crystal	space group	functional	ρ_calc [g/cm3]	decomposition energy (negative if stable) [meV per atom]	atomization energy per atom [eV/atom]	total density of states (TDOS) at EF [per eV per atom]
PtPb2	I4/mcm, no. 140	r2SCAN	14.15	61	3.94	0.48